Calculated properties

GW (G0W0@r²SCAN) predicts that InTlRb$_{2}$Br$_{4}$ in P2/m (same cell size and shape as K$_{2}$TlInBr$_{4}$) has a theoretical band-gap energy of 4.42 eV.

optB88-vdW gives ZrS in P4/nmm (+1.6% biaxial strain in the (110) plane, other dimensions held) a theoretical band-gap energy of 0.00 eV. As measured, unstrained ZrS (NaCl type, Fm-3m) has a band gap of 0 eV (a metal, no gap).

HSE06 gives Pb$_{5}$STe$_{4}$ in R3m a theoretical band-gap energy of 1.02 eV.

GLLB-SC gives B3 BeSe (+3.38% shear deformation between [001] and [110]) a theoretical band-gap energy of 4.05 eV. Experiment gives unstrained BeSe (adamantine, F-43m) a band gap of 4.3 eV (300 K).

rev-vdW-DF2 gives Mg$_{2}$Ca$_{7}$SrBa$_{2}$ in I4mm a theoretical band-gap energy of 0.00 eV.

r2SCAN gives Ga$_{2}$NSb in Pmc2$_{1}$ (under 8 GPa pressure) a theoretical band-gap energy of 0.00 eV.

HSE06 gives Ga7P4As3 in R3m (on the lattice of Al7P4As3) a theoretical band-gap energy of 1.92 eV.

HSE06 gives AuLaS$_{2}$ in P2$_{1}$/m (uniaxial [100] strain of +1.2%) a theoretical band-gap energy of 2.30 eV.

r2SCAN predicts that Ni$_{4}$PtZr in F$\bar{4}$3m has a theoretical band-gap energy of 0.00 eV.

r2SCAN predicts that TiNbNi8Ga2 in P-1 has a theoretical band-gap energy of 0.00 eV.

HSE06 gives CdZnMg$_{2}$O$_{4}$ in I$\bar{4}$ a theoretical band-gap energy of 3.12 eV.

mBJ gives SrMgSi in Pnma a theoretical band-gap energy of 0.29 eV.

HSE06 gives Ag$_{2}$SrS$_{2}$ in I4$_{1}$/amd a theoretical band-gap energy of 3.08 eV.

PBEsol predicts that Fe$_{3}$Mn$_{5}$ in R32 has a theoretical band-gap energy of 0.00 eV.

HSE06 predicts that MgCd3SeTe3 in Pmm2 (+2% uniaxial strain along [010]) has a theoretical band-gap energy of 1.73 eV.

r2SCAN predicts that Bi₂Au₃KRb₂ in R-3m, no. 166 (at a pressure of 1 GPa) has a theoretical band-gap energy of 1.14 eV.

evGW@r²SCAN gives ScHg₂CuSe₄ in I-4, no. 82 (using the CuHg₂AlSe₄ cell parameters) a theoretical band-gap energy of 1.42 eV.

r2SCAN predicts that Hg$_{3}$SSe$_{2}$ in I$\bar{4}$m2 has a theoretical band-gap energy of 0.00 eV.

HSE06 predicts that AlB$_{2}$N$_{3}$ in I$\bar{4}$m2 (+2.25% (110) biaxial strain) has a theoretical band-gap energy of 4.22 eV.

r²SCAN0+SOC predicts that CdRbSbBr₃Cl₃ in No. 1 (uniaxially strained by -1.6% along [100]) has a theoretical band-gap energy of 4.53 eV.

HSE06 gives GaNaFr$_{2}$Cl$_{5}$F in I4mm (+3.6% shear deformation between [110] and [001]) a theoretical band-gap energy of 4.44 eV.

HSE06 predicts that Zn$_{5}$Ge in C2/m (same cell size and shape as Pd$_{5}$Ge) has a theoretical band-gap energy of 0.00 eV.

LDA predicts that Ta2TiCo9 in P-3m1 (+1.5% biaxial strain in the (0001) plane) has a theoretical band-gap energy of 0.00 eV.

HSE06+D3(BJ) predicts that 1T-SnSe$_{2}$ in P$\bar{3}$m1 has a theoretical band-gap energy of 1.28 eV. As measured, it has a band gap of 1.0 eV (n-type).